First-principles data

crystal & symmetry & system & method & remark & result & experimental value \\
\hline
Ti₃Ga & Pm3̄n, #223 & substitutional germanium on the gallium site (GeGa), substitution level 1/8 & r²SCAN & - & lattice parameter a 5.053 Å; average of the 12 shortest interatomic distances from the doping site 2.816 Å; change in average atomic volume -0.136 % & - \\
Ruddlesden-Popper barium orthostannate & I4/mmm, #139 & substitutional carbon on the oxygen site (CO) (next to 1 Sn), x_C = 25% & WC & - & theoretical maximum gap around the Fermi energy 0.230 eV; theoretical occupied-unoccupied gap 0.230 eV & - \\
Sr₂SnS₃(0 0 1) slab & C2/c, #15 & 7.9 Å thick film & GGA-PBEsol & - & surface energy γ 0.47 J/m² & - \\
Mg₂Ir₅CoB₂ & P4/mbm, #127 & neutral hydrogen at an interstitial site (Hᵢ), pure-element reservoirs, 40-atom supercell & GGA-PBEsol & - & energy of formation 0.06 eV & - \\
Ag₂In₅Sn(0 1 0) slab & Cm, #8 & 4.8 Å thick film & HSEsol & doubtful: it includes the strain energy of another functional's geometry & surface energy γ 0.58 J/m² & - \\
Ta₄Co₅(1 0 0) slab & I4/mmm, #139 & 16.0 Å thick film & MVS & - & work function φ 3.84 eV & - \\
Zr₄GeP₂ & P2₁/m, #11 & - & optB88-vdW & - & DOS within ~0.4 eV of E_F 0.507 states/eV per atom & - \\
ordered In₀.₇₅Ga₀.₂₅Te(112̄0) slab & R3̄m, #166 & 4.3 Å thick film & r²SCAN & - & valence band maximum below the vacuum level 5.42 eV & - \\
SrIrRh₂Ga₄ & R3̄m, #166 & substitutional sodium on the strontium site (NaSr), substitution level 1/4 & r²SCAN & - & lattice parameter a 4.192 Å; cell length c 27.96 Å; average of the 6 shortest interatomic distances from the doping site 3.149 Å; change in average atomic volume -0.725 % & - \\
GaAl3B2P6 & C2 & Te substituting for P (next to 2 Al and 2 B), 1 in 18 & LDA & doubtful: it includes the strain energy of another functional's geometry & substitution energy E_sub 1.54 eV & - \\
silver sulfite (Ag₂SO₃) & P2₁/c, #14 & - & HSE06 & - & theoretical direct gap E_g,dir 3.819 eV & optical gap 3.31 eV (powder, UV-vis diffuse reflectance) \\
Ba₂Pt₃Cu & R3̄m, #166 & - & r2SCAN+SOC & - & atomic volume 20.9 A^3/atom & - \\
CsRbTe₃(1 1 0) slab & Cmc2₁, #36 & 20.5 Å thick film & HSE12 & - & valence band maximum below the vacuum level 4.54 eV & - \\
Ca₂MgCu₄ & I4/mcm, #140 & - & PET-OMAD-S (machine-learned potential) & without LO-TO splitting & highest phonon wavenumber at q = 0 (without LO–TO splitting) 258 1/cm & - \\
Ti₄SiC₂S(112̄0) slab & P6̄m2, #187 & 7.7 Å thick film & r2SCAN+D3(BJ)-ATM & - & work function φ 3.48 eV & - \\
ordered Sn₁.₅Ge₂.₅C(0 1 0) slab & Imm2, #44 & 7.7 Å thick film & r²SCAN & - & theoretical band gap 0.00 eV & - \\
chalcopyrite CuGaS2 & I-42d & Li substituting for Cu, 1 in 10 & GGA-PBEsol & - & substitution energy E_sub -1.66 eV & - \\
Ti₂Ni₉Zn & P4/mmm, #123 & neutral titanium vacancy (VTi), 48 atoms/cell & r²SCAN & - & DOS within ~0.4 eV of E_F 0.671 states/eV per atom; near-E_F spin polarization -49.63 %; net spin magnetisation per cell 8.048 μB; largest on-site spin moment 0.481 μB & - \\
YScAgCu & P4mm, #99 & neutral yttrium on the scandium site (YSc), pure-element reservoirs, 32-atom supercell & SG4 & doubtful: it includes the strain energy of another functional's geometry & energy of formation 0.00 eV & - \\
ordered In₀.₆₂₅Al₀.₃₇₅P₀.₈₇₅As₀.₁₂₅ & R3m, #160 & neutral arsenic on the phosphorus site (AsP) (site 2 of 7), pure-element reservoirs, 64-atom supercell & GGA-PBEsol & - & energy of formation 0.22 eV & - \\
Ti₅V₇ & P3̄m1, #164 & - & MEAM (force field) & - & modulus of rigidity (Hill average) 59.56 GPa; Hill-averaged Young's modulus 157.3 GPa; c11 221.3 GPa; c12 103.4 GPa; c13 105.8 GPa; c33 247.8 GPa & - \\
Sr₂Cu₂ZnO₂Se₂(1 0 0) slab & I4/mmm, #139 & 8.1 Å thick film & EV93 & - & conduction band minimum below the vacuum level 2.88 eV & - \\
TiAg2Cu3Al4 & Cm & Cd substituting for Ag (13-fold site), 1 in 6 & r2SCAN+SOC & - & DOS within ~0.4 eV of E_F 0.476 states/eV per atom & - \\
VHf₂Se₄S₂ & C2/m, #12 & - & PET-OMat-S (machine-learned potential) & doubtful: it includes the strain energy of another functional's geometry & enthalpy of mixing ΔH_mix from the P3̄1m end members VHf₂Se₆ and VHf₂S₆ -0.616 meV/atom & - \\